Computed values

optB88-vdW//r2SCAN+rVV10 predicts that bis(ethylcyclopentadienyl)ruthenium adsorbed on a full inhibitor layer of acetone (bound by acetone → C3H5O* + ½ H2; 4.4 per nm²), less one molecule per cell, on clean Ru(0001) (1.57 nm² of surface per supercell) (remark: not checked against measurements) has an E_ads of the molecule (negative = bound) of -1.37 eV.
optB88-vdW//r2SCAN+rVV10 gives the reaction AlEt3 → C6H14Al* + H* (by C-H scission; AlEt3 = triethylaluminium) at a full inhibitor layer of butanethiol (bound by BuSH → C4H9S* + ½ H2; 6.1 per nm²) on clean W(110) (1.48 nm² of surface per supercell) (remark: not checked against measurements; from a constrained structure, not a true saddle) an energy of the transition state with respect to the separated reactants of 3.33 eV, an ETS − EIS, with the adsorbed state as initial state (IS) of 4.01 eV and a shift of the transition-state energy by the inhibitor, inhibited less uninhibited surface, each at its best site of 5.07 eV.
r2SCAN+rVV10 gives the reaction MoCl5 → MoCl4* + Cl* at a full inhibitor layer of FC6H4NH2 (bound by FC6H4NH2 → C6H5NF* + ½ H2; 2.6 per nm²), less one molecule per cell, on clean Mo(110) (1.54 nm² of surface per supercell) a Bader charge of the reacting Cl atom at the transition state of -0.62 e.
transition-state theory on r2SCAN+rVV10 predicts that the reaction [C3H4F3S]* + MoO2Cl2 → Cl* + [C3H4F3S]MoO2Cl at a full inhibitor layer of CF3C2H4SH (bound by CF3C2H4SH → C3H4SF3* + ½ H2; 5.6 per nm²) on clean TiN(100) surface (surface cell area 1.78 nm², p = 10 Pa) (remark: not checked against measurements; in the adsorbed product the ligand only bridges to the surface; other bonds change too; with estimated vibrations) has an Arrhenius activation energy of the gaseous product's desorption step, 400 °C of 1.24 eV, a log10 of the pre-exponential factor for product desorption in s⁻¹ at 400 °C of 21.0 and a log10 of the first-order rate constant for desorption of the gaseous product in s⁻¹ at 400 °C of 11.7.
rev-vdW-DF2//r2SCAN+rVV10 gives MoO2Cl2 adsorbed on a full inhibitor layer of (dimethylamino)trimethylsilane (bound by SiMe3(NMe2) + F* → C2H6N* + SiC3H9F; 2.5 per nm²), less one molecule per cell, on a-HfO2 (F coverage: 6.7 nm⁻²) (1.19 nm² of surface per supercell) (remark: not checked against measurements; one patch of a glass that a learned potential made; the slab has a lower form) an E_ads of the molecule (negative = bound) of -1.07 eV.
transition-state theory on r2SCAN+rVV10 predicts that the reaction [C6H5N]H* + InCp → [C6H5N]In* + CpH (InCp = (cyclopentadienyl)indium) at a full inhibitor layer of aniline (bound by aniline + OH* → C6H6N* + H2O; 4.5 per nm²), less one molecule per cell, on a-Al2O3 with an OH site density of 7.2 sites/nm² (surface cell area 1.11 nm², p = 10 Pa) (remark: not checked against measurements; one patch of a glass that a learned potential made; the slab has a lower form; with estimated vibrations) has a log10 of the net turnover frequency in s⁻¹ at 150 °C, neglecting competing reactions of -11.2, a log10 of the net turnover frequency in s⁻¹ at 250 °C, neglecting competing reactions of -9.0 and a log10 of the net turnover frequency in s⁻¹ at 350 °C, neglecting competing reactions of -7.5.
r2SCAN+rVV10 predicts that the reaction HfCp2Cl2 → Hf(C5H5)Cl2* + C5H5* (HfCp2Cl2 = dichlorobis(cyclopentadienyl)hafnium) on distorted bare cubic TaN(100) surface (1.54 nm² of surface per supercell) (remark: a structure isn't fully relaxed; the ideal slab's distortion is peculiar to this cell; the saddle covers only part of the step) has a smallest of the 5 scissile hafnium–carbon bond distances at the transition state of 2.84 Å, a longest hafnium–carbon distance in the transition state among the 5 such bonds broken in the reaction of 4.66 Å and a lower bound on ν_imag of the transition state of 40 1/cm.
transition-state theory on ωB97M-V//r2SCAN+rVV10 predicts that the reaction Mo(PhEt)(PhEt·H)* + H2 → MoH(PhEt)* + PhEt·H2 on methylated amorphous SiO2 (a model of SiOCH), with 2.8 Si-CH3 and 1.4 OH per nm², carrying the product of O-H* + Mo(PhEt)2 → O-Mo(PhEt)(PhEt·H)* (1.45 nm² cell, gas at 10 Pa) (remark: not checked against measurements; a lower path may exist; one patch of a glass that a learned potential made; the precursor's own reaction is doubtful; the slab may have a lower form) has a log10 of the net turnover frequency in s⁻¹ at 150 °C, neglecting competing reactions of -11.5, a log10 of the net turnover frequency in s⁻¹ at 250 °C, neglecting competing reactions of -8.8, a log10 of the net turnover frequency in s⁻¹ at 350 °C, neglecting competing reactions of -7.0 and a log10 of the net turnover frequency in s⁻¹ at 450 °C, neglecting competing reactions of -5.7.
transition-state theory on rev-vdW-DF2//r2SCAN+rVV10 predicts that the reaction [C5H7O2]* + Ru(PhEt)(Et-chd) → [C5H7O2]Ru(PhEt)* + Et-chd (Ru(PhEt)(Et-chd) = (1-ethyl-1,4-cyclohexadiene)(ethylbenzene)ruthenium) at a full inhibitor layer of acetylacetone (enol) (bound by Hacac → C5H7O2* + ½ H2; 2.7 per nm²), less one molecule per cell, on clean Cu(111) (surface cell area 1.48 nm², p = 10 Pa) (remark: not checked against measurements; from a constrained structure, not a true saddle; the constraint may raise the top; the true top may be higher; with estimated vibrations) has a log10 of the net turnover frequency in s⁻¹ at 150 °C, neglecting competing reactions of -8.4, a log10 of the net turnover frequency in s⁻¹ at 250 °C, neglecting competing reactions of -6.7 and a log10 of the net turnover frequency in s⁻¹ at 350 °C, neglecting competing reactions of -5.5.
transition-state theory on r2SCAN+rVV10 predicts that bis(ethylcyclopentadienyl)ruthenium adsorbed on a full inhibitor layer of (dimethylamino)trimethylsilane (bound by SiMe3(NMe2) + H* → SiC3H9* + C2H7N; 2.8 per nm²), less one molecule per cell, on Co native oxide surface model: wurtzite CoO(0001), 5.7 OH/nm², all bridging (1.40 nm² of surface per supercell) (remark: not checked against measurements; with estimated vibrations) has an Arrhenius parameter Ea of molecular desorption at 250 °C of 0.91 eV, a log10(ν_des / s⁻¹) for desorption of the intact molecule at 250 °C of 18.2, a common logarithm of k_des in s⁻¹ for the molecularly adsorbed species leaving intact at 150 °C of 7.4, a common logarithm of k_des in s⁻¹ for the molecularly adsorbed species leaving intact at 250 °C of 9.5 and a common logarithm of k_des in s⁻¹ for the molecularly adsorbed species leaving intact at 350 °C of 10.9.
transition-state theory on HSE06-D3(BJ)//r2SCAN+rVV10 predicts that the reaction O-H* + HfCl4 → O-HfCl3* + HCl at a full inhibitor layer of butylphosphonic acid (bound by BuPO3H2 + OH* → PC4H10O3* + H2O; 1.4 per nm²) on amorphous WO3 slab with a surface OH density of 4.1 per nm², modeling the native oxide on tungsten (surface cell area 1.46 nm², p = 10 Pa) (remark: not checked against measurements; one patch of a glass that a learned potential made; with estimated vibrations) has a log10 of the forward rate constant from the adsorbed state (s⁻¹) at 250 °C of 5.8.
transition-state theory on optB88-vdW//r2SCAN+rVV10 predicts that the reaction MoCl5 → MoCl5* (in which the surface's Si-Si bond parts) on Si(100)-(2×1):NH2,H (one pair per dimer, NH2 confined to one side of the dimer row) (surface cell area 1.18 nm², p = 10 Pa) (remark: r2SCAN+rVV10 missed its lab check on sticking probabilities; includes a rearrangement of the surface; other bonds change too; the adsorbed molecule has a nearly broken bond; the product can fall back, so it assumes a further step that takes 1 s; with estimated vibrations) has a log10 of the net turnover frequency in s⁻¹ at 150 °C, neglecting competing reactions of -7.4, a log10 of the net turnover frequency in s⁻¹ at 250 °C, neglecting competing reactions of -6.2, a log10 of the net turnover frequency in s⁻¹ at 350 °C, neglecting competing reactions of -5.8 and a log10 of the net turnover frequency in s⁻¹ at 450 °C, neglecting competing reactions of -6.9.
rev-vdW-DF2//r2SCAN+rVV10 predicts that the reaction Hf(NMe2)4 → Hf(NMe2)3* + NMe2* (Hf(NMe2)4 = tetrakis(dimethylamido)hafnium) at a full inhibitor layer of acetic acid (bound by AcOH + OH* → C2H3O2* + H2O; 4.1 per nm²), less one molecule per cell, on a-MoO3 with 4.1 OH/nm² (Mo native oxide model) (1.46 nm² of surface per supercell) (remark: not checked against measurements; a structure isn't fully relaxed; from a constrained structure, not a true saddle; one patch of a glass that a learned potential made; the reference layer relaxed to a lower form) has a shift of the transition-state energy by the inhibitor, inhibited less uninhibited surface, each at its best site of -0.05 eV.
r2SCAN+rVV10 gives the reaction Cl* + RuO4 → RuO4Cl* (bound by one of its O in the place of that Cl) on (0001) surface of β-Si3N4 bearing 6.0 chlorine atoms and 6.0 NH groups per square nanometer (1.50 nm² of surface per supercell) a r(Ru–Cl) for the bond formed, product structure of 2.43 Å and a r(O–Si) for the bond formed, product structure of 1.65 Å.
transition-state theory on ωB97M-V//r2SCAN+rVV10 gives the reaction Ru(tmm)(CO)3 → Ru(tmm)(CO)2* + CO (Ru(tmm)(CO)3 = tricarbonyl(trimethylenemethane)ruthenium) on H-terminated 4H-SiC(0001) (one H per surface Si atom) (surface cell area 0.98 nm², p = 10 Pa) (remark: r2SCAN+rVV10 missed its lab check on sticking probabilities; on the hexagonally stacked one of this polytype's two terraces) a log10 of the net turnover frequency in s⁻¹ at 150 °C, neglecting competing reactions of -19.3, a log10 of the net turnover frequency in s⁻¹ at 250 °C, neglecting competing reactions of -15.4, a log10 of the net turnover frequency in s⁻¹ at 350 °C, neglecting competing reactions of -12.7 and a log10 of the net turnover frequency in s⁻¹ at 450 °C, neglecting competing reactions of -10.7.
transition-state theory on rev-vdW-DF2//r2SCAN+rVV10 gives the reaction O-H* + Ru(EtCp)2 → O-Ru(EtCp)* + EtCpH (Ru(EtCp)2 = bis(ethylcyclopentadienyl)ruthenium) at a full inhibitor layer of aniline (bound by aniline + OH* → C6H6N* + H2O; 3.8 per nm²), less one molecule per cell, on disordered RuO2 layer on Ru(0001), with 3.8 OH per nm² (a model of ruthenium's native oxide) (1.57 nm² cell, gas at 10 Pa) (remark: not checked against measurements; its electronic state is in doubt; one patch of a glass that a learned potential made; with estimated vibrations) a log10 of the forward rate constant from the adsorbed state (s⁻¹) at 250 °C of -8.7.